DFT results

| Crystal | Symmetry | Case | Theory | Calculated band gap [eV] |
|---|---|---|---|---|
| GeBiSb3Te7 | P3m1 | -2.4% biaxial strain in the (0001) plane | HSE06@PBE | 0.3 |
| ordered Zn₀.₂₅Cd₀.₇₅Se | I-42m, no. 121 | ε_[110] = -1.6%, uniaxial | PBE+D2 | 0.7 |
| AlB₃N₄ | Pmm2, no. 25 | at 4 gigapascals | PBEsol+D3(BJ) | 2.1 |
| PbCdSeTe | P3m1, no. 156 | - | WC | 0.5 |